crystal	system	theory	remark	activation barrier [eV]	E_a,rev (from adsorbed products) [eV]	max(E_j − E_i) over all states i and later states j of the reaction path, including the desorbed state [eV]
amorphous SiO2 with 4.1 OH per nm²	reaction O-H* + O-Ru(C5H5)* → (O)2Ru* + CpH (later ligand exchange; following O-H* + RuCp2 → O-Ru(C5H5)* + CpH; the grafted Ru is bonded to one O and one OH of the surface), 1.45 nm² cell	rev-vdW-DF2//r2SCAN+rVV10	r2SCAN+rVV10 missed its lab check on barriers; a spin crossing wasn't calculated; may be largely strain; one patch of a glass that a learned potential made	0.96	0.25	4.05